Simulation summary

PBEsol on HSE06 geometries run on sapphire (aluminium oxide), hydrogen-carbon pair (H(i)–C(O)), charge 0, spin 1/2, about C1 symmetry, nucleus: H with 1 C at 1.09 Å and 1 Al at 1.86 Å, part of the defect, 1.09 Å from the atom with the most spin finished: isotropic hyperfine constant a of the ¹H nucleus = -18.6 MHz, axial component b of the ¹H hyperfine tensor (with A∥ = a + 2b) = -16.4 MHz, ∫(ρ↑ − ρ↓) dV over the atom's Voronoi cell = 0.061 electrons
PBEsol on HSE06 geometries run on α-quartz SiO2 in P3221, F on O's site next to interstitial H, charge -1, spin 1/2, about C1 symmetry, nucleus: H with 2 Si at 1.63 to 1.82 Å, part of the defect, 1.82 Å from the atom with the most spin (remark: this charge is never the stable one) finished: isotropic hyperfine constant a of the ¹H nucleus = 373 MHz, axial component b of the ¹H hyperfine tensor (with A∥ = a + 2b) = 2.70 MHz, ∫(ρ↑ − ρ↓) dV over the atom's Voronoi cell = 0.237 electrons
DD-PBE0 on HSE06 geometries run on rutile (titanium(IV) oxide), hydrogen-hydrogen pair (H(i)–H(i)), charge 0, spin 1, about C1 symmetry, nucleus: H with 1 O at 0.98 Å and 1 Ti at 2.38 Å, part of the defect, 4.92 Å from the atom with the most spin finished: isotropic hyperfine constant a of the ¹H nucleus = 0.00 MHz, axial component b of the ¹H hyperfine tensor (with A∥ = a + 2b) = 1.10 MHz, ∫(ρ↑ − ρ↓) dV over the atom's Voronoi cell = 0.001 electrons
r²SCAN on HSE06 geometries run on β-trisilicon tetranitride in P63/m, hydrogen-vacancy pair (H(i)–Vac(N)), charge -3, spin 1/2, on the N site with 3 Si at a mean 1.74 Å, about Cs symmetry, nucleus: H with 1 Si at 1.57 Å, part of the defect, 1.57 Å from the atom with the most spin finished: isotropic hyperfine constant a of the ¹H nucleus = -8.30 MHz, axial component b of the ¹H hyperfine tensor (with A∥ = a + 2b) = 3.13 MHz, ∫(ρ↑ − ρ↓) dV over the atom's Voronoi cell = 0.013 electrons
HSE06 run on monoclinic hafnium dioxide, hydrogen-hydrogen pair (H(i)–H(i)), charge -1, spin 1/2, about Ci symmetry, nucleus: H with 1 H at 0.84 Å and 2 Hf at 2.05 to 2.48 Å, part of the defect and with the most spin, mean of 2 alike (remark: this charge is never the stable one) finished: isotropic hyperfine constant a of the ¹H nucleus = 137 MHz, axial component b of the ¹H hyperfine tensor (with A∥ = a + 2b) = 14.2 MHz, ∫(ρ↑ − ρ↓) dV over the atom's Voronoi cell = 0.210 electrons, integrated s spin density inside the atomic PAW sphere = 0.035 electrons, local p-channel spin population (PAW-sphere projection) = 0.007 electrons
PBEsol on HSE06 geometries run on ordered Hf0.5Zr0.5O2 in Pc, hydrogen-hydrogen pair (H(i)–H(i)), polar orthorhombic phase, Hf and Zr in alternate (001) planes, charge -1, spin 1/2, about C1 symmetry, nucleus: H with 1 H at 0.82 Å, 1 Hf at 2.18 Å and 2 Zr at 2.22 to 2.48 Å, part of the defect, 2.63 Å from the atom with the most spin (remark: this charge is never the stable one) finished: isotropic hyperfine constant a of the ¹H nucleus = 74.9 MHz, axial component b of the ¹H hyperfine tensor (with A∥ = a + 2b) = 9.02 MHz, ∫(ρ↑ − ρ↓) dV over the atom's Voronoi cell = 0.122 electrons
PBEsol on HSE06 geometries run on 4H-SiC in P63mc, C on Si's site next to interstitial H, 4H polytype, charge 0, spin 1/2, on the hexagonal site of Si, about Cs symmetry, nucleus: H with 1 C at 1.09 Å, part of the defect, 1.65 Å from the atom with the most spin finished: isotropic hyperfine constant a of the ¹H nucleus = -11.7 MHz, axial component b of the ¹H hyperfine tensor (with A∥ = a + 2b) = 18.9 MHz, ∫(ρ↑ − ρ↓) dV over the atom's Voronoi cell = 0.050 electrons
HSE06 run on monoclinic zirconium oxide, hydrogen-vacancy pair (H(i)–Vac(O)), charge -2, spin 1/2, on the O site with 4 Zr at a mean 2.21 Å, about C1 symmetry, nucleus: H with 2 Zr at 1.98 to 2.07 Å and 1 O at 2.27 Å, part of the defect, 3.49 Å from the atom with the most spin finished: isotropic hyperfine constant a of the ¹H nucleus = 3.89 MHz, axial component b of the ¹H hyperfine tensor (with A∥ = a + 2b) = 1.79 MHz, ∫(ρ↑ − ρ↓) dV over the atom's Voronoi cell = 0.018 electrons, integrated s spin density inside the atomic PAW sphere = 0.001 electrons
r²SCAN on HSE06 geometries run on aluminium nitride, hydrogen-vacancy pair (H(i)–Vac(N)), charge -1, spin 1/2, about C1 symmetry, nucleus: H with 2 Al at 1.64 to 1.65 Å, part of the defect, 3.28 Å from the atom with the most spin finished: isotropic hyperfine constant a of the ¹H nucleus = 1.77 MHz, axial component b of the ¹H hyperfine tensor (with A∥ = a + 2b) = -2.88 MHz, ∫(ρ↑ − ρ↓) dV over the atom's Voronoi cell = 0.035 electrons
PBEsol on HSE06 geometries run on diamond cubic Si in Fd-3m, interstitial H next to interstitial O, charge 0, spin 1/2, about Cs symmetry, nucleus: H with 2 Si at 1.56 to 1.72 Å, part of the defect, 1.72 Å from the atom with the most spin (remark: this charge is never the stable one; probably depends on the cell's size) finished: isotropic hyperfine constant a of the ¹H nucleus = -9.63 MHz, axial component b of the ¹H hyperfine tensor (with A∥ = a + 2b) = 5.78 MHz, ∫(ρ↑ − ρ↓) dV over the atom's Voronoi cell = 0.048 electrons
r²SCAN on HSE06 geometries run on c-indium sesquioxide, hydrogen-vacancy pair (H(i)–Vac(In)), charge -1, spin 1/2, on the In site with 6 O at a mean 2.19 Å, about C1 symmetry, nucleus: H with 1 O at 0.98 Å, part of the defect, 3.6 Å from the atom with the most spin (remark: this charge is never the stable one) finished: isotropic hyperfine constant a of the ¹H nucleus = 0.03 MHz, axial component b of the ¹H hyperfine tensor (with A∥ = a + 2b) = 1.48 MHz, ∫(ρ↑ − ρ↓) dV over the atom's Voronoi cell = -0.001 electrons